DFT results

When 3R-MoS2 [R3m] is calculated with HSE06@PBE, the computed band gap is 1.23 eV.

We ran DFT (r2SCAN) on a (0001) slab of WMo₃ [No. 166] (3.7 Å thin film) and found that its computed band gap is 0.00 eV.